Simulation summary

| compound | system | theory | result |
|---|---|---|---|
| product complex of the gas-phase protolysis Mo((CH3)3CN)2(N(CH3)2)2 + CH3OH → Mo((CH3)3CN)2(N(CH3)2)(CH3O) + HN(CH3)2 | singlet spin state | ωB97X-D3(BJ) | Mo-N distance (bond that the reaction breaks) 2.48 Å; Mo-N Mayer bond order (bond that the reaction breaks) 0.33; H-O distance (bond that the reaction breaks) 3.54 Å; H-O Mayer bond order (bond that the reaction breaks) 0.00; Mo-O distance (bond that the reaction forms) 1.95 Å; Mo-O Mayer bond order (bond that the reaction forms) 0.78 |
| initially bare Si(111), with adatoms and rest atoms (2×2), after adsorbing 1.3 F per nm² | 1.53 nm² cell | r2SCAN+rVV10 | mean Bader charge before the modification (surface Si bonded to 1 F of the added atoms) 0.24 e; mean Bader charge after the modification (surface Si bonded to 1 F of the added atoms) 0.91 e; mean length of the intact back bonds to Si before the modification (surface Si bonded to 1 F of the added atoms) 2.410 Å; mean length of the intact back bonds to Si after the modification (surface Si bonded to 1 F of the added atoms) 2.428 Å |